DFT results

Calculations on the bond-breaking step N2H4* → NH2NH* + hydrogen adatom on ruthenium (0001) with a preadsorbed CH2CHCH2 density of 2.9 nm⁻² (1.02 nm² cell) with rev-vdW-DF2 (remark: not checked against measurements) yield a reaction energy relative to isolated adsorbed species, without coadsorbate interactions of -0.86 eV. Calculations on the etch step (*O)3SiF + HF(g) + H2O(g) → (*O)2SiF2 + *OH + H2O(g) (HF breaking the Si-O back bond, with H2O as the proton's relay) on a-SiO2 (1.4 free OH nm⁻²) (at the Si that starts bonded to F at 1.58, O at 1.63, O at 1.63 and O at 1.65 Å, whose 1.65 Å bond breaks, 1.45 nm² cell) with HSE06-D3(BJ)//r2SCAN+rVV10 with a ωB97M-V cluster correction (remark: not checked against measurements; one patch of a glass that a learned potential made; one site of one small amorphous model; other bonds change too; the surface is metastable, as it has a lower form) yield a relative energy of the separated products (separated reactants = 0) of -2.03 eV, an energy change on forming the adsorbed products from the separated reactants of -2.51 eV and an E_des of the gaseous product of 0.49 eV. Calculations on the reaction Hf(CpH)Cl* → HfCl* + CpH* on Hf/N-terminated HfN(100) with optB88-vdW//rev-vdW-DF2 (remark: this method puts whole depositions too far uphill) yield a reaction energy relative to isolated adsorbed species, without coadsorbate interactions of 0.92 eV. With PBE0-D3(BJ) on r2SCAN+rVV10 geometries, we obtain for the reaction Ge-Se + NH3 → Ge-NH2 + H-Se of one molecule with one Ge-Se bond in GeSe with an amorphous structure (at one 2.51 Å bond picked for a low product, with the attacked Ge bonded to 3 Se, and the leaving Se to 2 Ge at an angle of 101° to the bond) (remark: the same calculation in r2SCAN+rVV10 missed its lab check on reaction energies; a learned potential made the glass; other bonds change too; the attacked bond doesn't fully break) a ΔE_rxn (vs. free molecule + empty glass, negative = favourable) of 0.76 eV. With RPBE//rev-vdW-DF2, we obtain for CH3N(ads) → CH3(ads) + N(ads) on Al-terminated D023-ZrAl3(110) (remark: not checked against measurements) a reaction energy relative to isolated adsorbed species, without coadsorbate interactions of -0.27 eV. Calculations on the reaction Rh(EtCp)(chd)* → Rh(chd)* + (EtCp)* on Rh(100) (chd: 1,3-cyclohexadiene) with r2SCAN+rVV10//rev-vdW-DF2 (remark: this method puts whole depositions too far uphill) yield a reaction energy relative to isolated adsorbed species, without coadsorbate interactions of -3.12 eV. With rev-vdW-DF2, we obtain for adsorbed CH2CH → adsorbed C2H2 + adsorbed H on η2-CuAl(001) with Al/Cu termination, lattice axes labelled so that b < c < a (remark: not checked against measurements) a reaction energy relative to isolated adsorbed species, without coadsorbate interactions of 0.24 eV. With RPBE//rev-vdW-DF2, we obtain for the elementary step Al(Me-amd)(CH3)2* → Al(CH3)2* + Me-amd* on the Al-terminated NiAl(100) surface (Me-amd: N,N'-dimethylacetamidinate) (remark: this method puts whole depositions too far uphill) a reaction energy relative to isolated adsorbed species, without coadsorbate interactions of -0.26 eV. With RPBE//rev-vdW-DF2, we obtain for the reaction SiH3CH3* → SiH2CH3* + H* on Ni/Si-terminated NiSi(111) precovered with 1.9 (EtCp) per nm² (1.54 nm² cell) (remark: not checked against measurements) a reaction energy relative to isolated adsorbed species, without coadsorbate interactions of -1.37 eV. Calculations on the reaction N-Zr(NMe2)3* + N2H4 → N-Zr(NMe2)2(NHNH2)* + HNMe2 (co-reactant's ligand exchange; following N-H* + Zr(NMe2)4 → N-Zr(NMe2)3* + HNMe2; the grafted Zr is bonded to one NH and one NH2 of the surface) on β-phase Si3N4(0001) at coverages of 6.0 NH2 nm⁻² and 6.0 NH nm⁻² (1.50 nm² cell) with HSE06-D3(BJ)//r2SCAN+rVV10 (remark: not checked against measurements) yield a ΔE from infinitely separated reactants to infinitely separated products of -0.15 eV, a reaction energy from separated reactants to separated products at the most favorable site found of -0.34 eV, a pre-desorption reaction energy E_rxn (vs. separated reactants) of -0.16 eV and a ΔE_des (gaseous product) of 0.01 eV. With rev-vdW-DF2 on r2SCAN+rVV10 geometries, we obtain for the reaction B-O + H2 → B-H + H-O of one molecule with one B-O bond in Si30B8O72 model of borosilicate glass with four B for every 15 Si (at one 1.37 Å bond picked as typical, with the attacked B bonded to 3 O, and the leaving O to 1 B and 1 Si at an angle of 118° to the bond) (remark: the same calculation in r2SCAN+rVV10 missed its lab check on reaction energies; the glass is a bond-switching model; the attacked bond doesn't fully break) a ΔE_rxn (vs. free molecule + empty glass, negative = favourable) of 0.97 eV. Calculations on the etch step *OH + *OH → *O + H2O(g) (H2O forming from OH and a neighbouring OH; once the site has reacted with 2 HCl) on unpassivated β-Ga2O3 (010) surface (1.37 nm² cell) with RPBE//r2SCAN+rVV10 (remark: not checked against measurements; other bonds change too; the initial surface may have a lower form; the surface is metastable, as it has a lower form) yield a reaction energy (to the separated products, at the best site found) of 1.60 eV. With r2SCAN+rVV10//rev-vdW-DF2, we obtain for Ir(CH2CHCH2)(CH2CHCH)* → Ir(CH2CHCH2)* + CH2CHCH* on the (110) face of IrAl, Al/Ir-terminated, with 5.9 AlCl nm⁻² preadsorbed (1.02 nm² cell) (remark: this method puts whole depositions too far uphill; the layer rearranges into a higher form than its reference, and a lower one may exist; an adsorbed state may be short-lived) a reaction energy relative to isolated adsorbed species, without coadsorbate interactions of -2.38 eV. With optB88-vdW//rev-vdW-DF2, we obtain for adsorbed AlH2I → adsorbed AlHI + adsorbed H on θ-CuAl2(101) with Al/Cu termination (remark: this method puts whole depositions too far uphill) a reaction energy relative to isolated adsorbed species, without coadsorbate interactions of -0.10 eV. Calculations on the etch step (*Si)2(*SiH)SiH + F2(g) → (*Si)(*SiH)SiHF + *SiF (F2 breaking the Si-Si back bond; biaxially strained by -2%) on Si(100)-(2×1):H with one H per dimer atom (1.14 nm² cell) with HSE06-D3(BJ)//r2SCAN+rVV10 (remark: not checked against measurements) yield a ΔE_rxn from isolated reactants to product of -6.54 eV. Calculations on H loss from SiH3Cl* to give SiH2Cl* and H* on the Si-terminated (112) facet of tetragonal-phase MoSi2 already carrying 19.4 Mo adatoms per nm² (1.24 nm² cell) with r2SCAN+rVV10//rev-vdW-DF2 (remark: not checked against measurements; an adsorbed state may be short-lived; it may split as it lands) yield a reaction energy relative to isolated adsorbed species, without coadsorbate interactions of -2.55 eV.